DFT results

With GGA-PBEsol, we obtain for N diffusion along the Σ7 (0001) twist grain boundary in hcp Ru (remark: the same calculation in r2SCAN missed its lab check) an energy change on segregation from the lowest-energy site in bulk Ru (negative if energetically favourable) of -1.51 eV.